Compound & Case & Functional & Remark & Result \\
\hline
amorphous InGaZnO$_4$ with 6.9 OH/nm² & reaction HfCl4 → HfCl3* + Cl* at a full inhibitor layer of aniline (bound by aniline + OH* → C6H6N* + H2O; 4.3 per nm²), A = 1.16 nm², P = 10 Pa & transition-state theory on r²SCAN+rVV10 & not checked against measurements; an unconfirmed saddle; one patch of a glass that a learned potential made; the slab has a lower form; with estimated vibrations & log10 of the prefactor of the reaction from the adsorbed state in s⁻¹ (250 °C) 10.6; log10 of the rate constant of the reaction from the adsorbed state in s⁻¹ (250 °C) -3.9 \\
amorphous SiO$_2$ with 4.1 OH/nm² & reaction O-H* + AlMe2(OiPr) → O-AlMe2* + iPrOH (AlMe2(OiPr) = isopropoxodimethylaluminium) at a full inhibitor layer of acetic acid (bound by AcOH + OH* → C2H3O2* + H2O; 3.4 per nm²), less one molecule per cell,, A = 1.45 nm², P = 10 Pa & transition-state theory on ωB97M-V//r²SCAN+rVV10 & not checked against measurements; one patch of a glass that a learned potential made; the slab has a lower form; with estimated vibrations & log10 of the net rate per site in s⁻¹, ignoring competing reactions (150 °C) 4.4; log10 of the net rate per site in s⁻¹, ignoring competing reactions (250 °C) 4.3; log10 of the net rate per site in s⁻¹, ignoring competing reactions (350 °C) 4.1 \\